Computed values

HZnOF (Pnma)
functional: DFT-PBEsol
minimum optical phonon frequency ω_min at the Γ point (imaginary modes negative): 64.35 cm^-1

KRbIn2As2O (Cm), +2.25% shear strain between [010] and [100]
functional: DFT-HSE06
minimum optical phonon frequency ω_min at the Γ point (imaginary modes negative): 59.85 cm^-1

ZrGa2-type TiAl₂, biaxial ε∥ = -3%, (100) plane
functional: DFT-PBEsol
minimum optical phonon frequency ω_min at the Γ point (imaginary modes negative): 215.6 cm^-1

SnGeSi2O8 (Immm)
functional: PET-OMat-S (machine-learned potential)
minimum optical phonon frequency ω_min at the Γ point (imaginary modes negative): 120.6 cm^-1
average lattice thermal conductivity at 300 K: 17.05 W/(m K)
directionally averaged lattice thermal conductivity at 300 K without isotope scattering: 17.60 W/(m K)

Ba₂SrSO₆ (Fm-3m)
functional: r2SCAN+D3(BJ)-ATM
minimum optical phonon frequency ω_min at the Γ point (imaginary modes negative): 118.0 cm^-1
relative permittivity εr (electronic contribution, averaged over directions): 3.849
n_avg (long-wavelength limit, mean over directions): 1.962
refractive index difference ne − no: 0.000

InGaSe₂I₂ (Cm), biaxial ε∥ = -0.75%, (010) plane
functional: DFT (LDA)
minimum optical phonon frequency ω_min at the Γ point (imaginary modes negative): 27.99 cm^-1

B₄PAsSb₂ (R3m)
functional: DFT-PBEsol
minimum optical phonon frequency ω_min at the Γ point (imaginary modes negative): 81.03 cm^-1

Ta₂Pd (I4/mmm)
functional: HSE12s
minimum optical phonon frequency ω_min at the Γ point (imaginary modes negative): 92.02 cm^-1

HfIrCu (Cmcm), biaxial ε∥ = -0.8%, (010) plane
functional: PET-OMat-S (machine-learned potential)
minimum optical phonon frequency ω_min at the Γ point (imaginary modes negative): 80.19 cm^-1

Pb₂ZnSeTe₂ (I-4m2)
functional: DFT (LDA)
minimum optical phonon frequency ω_min at the Γ point (imaginary modes negative): -35.67 cm^-1

GeSb₂Te₄ (R3m), biaxial ε∥ = +2%, (0001) plane
functional: DFT (LDA)
minimum optical phonon frequency ω_min at the Γ point (imaginary modes negative): 38.32 cm^-1

BaPdH₂ (R-3m)
functional: PET-OMat-S (machine-learned potential)
minimum optical phonon frequency ω_min at the Γ point (imaginary modes negative): 70.02 cm^-1